Computed values

compound	space group	case	method	remark	formation enthalpy [eV]
CoTi	Pm-3m	neutral Co vacancy, removed Co referred to the pure element	r2SCAN+rVV10 on rescaled r2SCAN geometries	not checked against measurements; run without spin, though r2SCAN and PBEsol would make the crystal ferromagnetic	0.9
TiTaN2	I4_1/amd, No. 141	neutral Vac(Ti) defect, with pure titanium as the reservoir for the removed atom	PBEsol on rescaled r2SCAN geometries	not checked against measurements; the real crystal is probably full of vacancies, unlike this ideal one	2.0